Calculated properties

At the DFT (r2SCAN) level, an As vacancy complexed with H near the interface of coherently strained In0.5Ga0.5As on InP(001) (in the In0.5Ga0.5As, 0.8 Å away from interface 1) (remark: one site in one model; this method missed its lab check) shows a Ga-H bond length, charge state 0 of 1.570 Å, a harmonic Ga-H stretch wavenumber, charge state 0 of 1837 cm^-1, an anharmonic Ga-H stretch vibration wavenumber, q = 0 of 1759 cm^-1, a harmonic Ga–deuterium stretch wavenumber, q = 0 of 1309 cm^-1 and an anharmonic Ga-D stretching frequency, charge state 0 of 1269 cm^-1.